MnAgSe2 (I-42d) by DFT-r2SCAN (remark: not the ground state) -> formation enthalpy -0.43 eV per atom
PbCd2S2Se (Cmc21) by rSCAN (remark: doubtful: it includes the strain energy of another functional's geometry) -> formation enthalpy -0.67 eV per atom
Mn2SrAs2 (I4/mmm), at 0.5 GPa by DFT-PBEsol (remark: doubtful: the gap is so narrow that the bands may be crossed or inverted) -> calculated lowest direct band-gap energy E_dir 0.497 eV
Sr3Al2SnGe (Imm2) by vdW-DF3-opt2 -> volume 29.4 Å³/atom
PdRuTi4 (P4/mmm), -3% biaxial (001) strain at constant perpendicular cell length by MS-PBEl -> ΔE vs. the undeformed cell 39.03 meV atom⁻¹, average in-plane normal stress (+ tensile, − compressive) -12.86 GPa
Mo2GaC (C2/m) by PET-OMat-S (machine-learned potential) (remark: without LO-TO splitting) -> ω_max(Γ) 606 cm^-1
Si3GeSn2 (P3m1) by PET-OMat-S (machine-learned potential) -> elastic tensor component C44 34.17 GPa, ν_VRH 0.228, Vickers hardness predicted by an empirical model 5.707 GPa, polycrystalline longitudinal sound velocity 5.045 km s⁻¹, speed of sound (shear waves, polycrystal) 2.996 km s⁻¹, Debye temperature Θ_D from the average sound velocity 333.8 K
SnCoSi (F-43m) by N12 (remark: without LO-TO splitting) -> ω_max(Γ) 252 cm^-1
ordered Sn0.5Ge0.5 (P-3m1), +1.6% biaxial strain parallel to (0001) by BEEF-vdW -> DOS near E_F (about ±0.2 eV) 0.229 states/eV per atom, average band velocity magnitude at E_F 3.566 10⁵ m/s, ΔE vs. the undeformed cell 4.020 meV atom⁻¹, average in-plane normal stress (+ tensile, − compressive) 1.261 GPa
Mg2Zn2S3Te (Amm2) by DFT-PBEsol -> hole effective mass (harmonic mean over directions) 0.401 m0, Hill-averaged shear modulus G_H 21.48 GPa, E_Hill 57.28 GPa, ν_VRH 0.334, polycrystalline longitudinal sound velocity 4.866 km s⁻¹
OsRbCsO4 (I-4) by DFT-HSE06 -> volume 27.8 Å³/atom
In3CuP2Se2 (P-4m2) by PET-OMAD-S (machine-learned potential) -> bulk modulus K 62 GPa
ordered CsHgBrI1.5Cl0.5 (Pm) by DFT-PBEsol -> average electron effective mass 0.55 m0
WMgSe4 (P2/c) by DFT (LDA) -> volume 22.4 Å³/atom
MgGa2SeS2Te (P1) by rMS-RPBEl (remark: doubtful) -> hole effective mass (harmonic mean over directions) 0.499 m0
Sr4PBiO (I4mm) by PET-MAD-S 1.6 (machine-learned potential) (remark: without LO-TO splitting) -> ω_max(Γ) 327 cm^-1
Zn2AuCaSi (I4mm) by DFT-PBEsol -> volume 18.3 Å³/atom
In4LaCa (Imm2), under uniaxial strain of -3% in the [100] direction by DFT-r2SCAN -> longest Ca bond length in the first coordination shell 3.490 angstrom, average strain perpendicular to the loading direction 1.031 %
FeN4 (P-1), -2% biaxial strain in the (001) plane by PET-OMat-S (machine-learned potential) (remark: without LO-TO splitting) -> ω_max(Γ) 1179 cm^-1
ZnV4GeC2 (P-6m2) by DFT (LDA) -> volume 11.3 Å³/atom
Nb3C2As (P63/mmc) by r2SCAN+D3(BJ) -> formation enthalpy -0.71 eV per atom
Ti2AgPdGa2 (P-6m2), at 12 GPa by r2SCAN+SOC -> volume 14.5 Å³/atom
MgSc2Cu (P4/mmm) by DFT-PBEsol (remark: without LO-TO splitting) -> ω_max(Γ) 243 cm^-1
SnSi4C5 (I-4) by PET-OMAD-S+D3(BJ) (machine-learned potential) -> Hill-averaged shear modulus G_H 146.5 GPa, E_Hill 354.6 GPa, elastic tensor component C11 367.5 GPa, elastic tensor component C12 104.5 GPa, elastic tensor component C13 137.9 GPa, elastic tensor component C33 339.9 GPa